At the r2SCAN level, tetragonal BaAuInAl2 [No. 107] shows a B_0 of 60 GPa.
At the r2SCAN level, tetragonal ScHfTaO6 [No. 102] shows a B_0 of 219 GPa.
At the r2SCAN level, orthorhombic AgAu6Ga [No. 38] shows a B_0 of 137 GPa.
At the r2SCAN level, orthorhombic Co3RuGa4 [No. 47] shows a B_0 of 179 GPa.
According to r2SCAN, Ca2LaCu2 [P4/mbm] has a B_0 of 38 GPa.
At the r²SCAN+U level, orthorhombic BaMn3Fe3O11 [No. 63] shows a B_0 of 178 GPa.
According to r2SCAN, tetragonal SrCa8 [No. 139] has a B_0 of 17 GPa.
At the r2SCAN level, cubic Li2AgSn [No. 216] shows a B_0 of 52 GPa.
According to r²SCAN+rVV10, trigonal PdPt2Se6 [No. 162] has a B_0 of 57 GPa.
According to r²SCAN+rVV10, orthorhombic SrY2Te4 [No. 63] has a B_0 of 45 GPa.
According to r2SCAN, monoclinic LaRhAl11 [No. 12] has a B_0 of 94 GPa.
According to r2SCAN, orthorhombic VRh4Zn3 [No. 47] has a B_0 of 203 GPa.
At the r2SCAN level, monoclinic BaSrPtO3 [No. 12] shows a B_0 of 106 GPa.
According to r2SCAN, BaCuAl2 [R3m] has a B_0 of 49 GPa.
At the r2SCAN level, Y4GeAs3 [Pm-3m] shows a B_0 of 79 GPa.
According to r2SCAN, Sc4Pd2PtAu [R-3m] has a B_0 of 127 GPa.
According to r2SCAN, LaHfPt [P4/nmm] has a B_0 of 96 GPa.
At the r2SCAN level, tetragonal MgV2Pt9 [No. 123] shows a B_0 of 238 GPa.
According to r2SCAN, tetragonal SrMgRh [No. 129] has a B_0 of 42 GPa.
At the r2SCAN level, CaAl2O4 [P21/c] shows a B_0 of 90 GPa.
According to r²SCAN+rVV10, InBr3 [C2/m] has a B_0 of 16 GPa.
At the r2SCAN level, rhombohedral LaZr2Ni9 [No. 166] shows a B_0 of 166 GPa.
According to r2SCAN, Rh2ZrAl [I4/mmm] has a B_0 of 196 GPa.
According to r²SCAN+rVV10, HgCdTe2 [P-4m2] has a B_0 of 43 GPa.